Calculated properties

4H-SiC (space group P63mc), F on C's site, 4H polytype, hexagonal (h) C site, neutral, 1 unpaired electron, F relaxed off the site / r²SCAN (remark: rough, as a distortion around the defect is nearly unstable) / F–Si stretching force constant for the nearest Si among the neighbors of F and of its initial site 15.6 eV/Å² / k_stretch(F–Si) for the 2nd nearest Si neighbouring F or its starting site -1.4 eV/Å² / k_stretch(F–Si) for the 3rd–4th closest Si to F among those adjacent to it or to its initial site 1.6 eV/Å²